First-principles data

## SrCaCu4O6 in P21/m, monoclinic
r²SCAN results
shear modulus (Hill average): 24.01 GPa
Young's modulus (Hill average): 63.75 GPa
Poisson's ratio (Hill average): 0.328
longitudinal speed of sound in a polycrystal: 4.309 km/s
transverse speed of sound in a polycrystal: 2.182 km/s

## NbMnAl in P63/mmc, hexagonal, opposite spins on successive (0001) layers
PBEsol results
lattice constant a: 4.337 Å
lattice constant c: 5.265 Å
density: 6.771 g/cm³
mean distance to the nearest neighbour: 2.547 Å

## Y4AlSb5 in I4/m, tetragonal
BEEF-vdW results
remark: doubtful: it includes the strain energy of another functional's geometry
formation energy: -0.8 eV per atom

## Ba5Si in P4/mmm, tetragonal
PET-OMat-S (machine-learned potential) results
volume: 53 Å³ per atom

## Pd2NiSi4 in C2/m, monoclinic, under uniaxial strain of -0.8% in the [100] direction
MACE-MPA-0 (machine-learned potential) results
volume: 15 Å³ per atom

## Sc3CuSiSe7 in P63, hexagonal
HSE06 results
computed band gap: 2.2 eV

## RbAuH2S2 in Pm, monoclinic
SevenNet-l3i5+D3(BJ) (machine-learned potential) results
remark: doubtful: it relaxed to a cell whose proportions differ from the given one's by over 8%
volume: 21 Å³ per atom

## Ag2HgSiSe3Te in Cm, monoclinic
PET-MAD-S 1.6 (machine-learned potential) results
formation energy: -0.3 eV per atom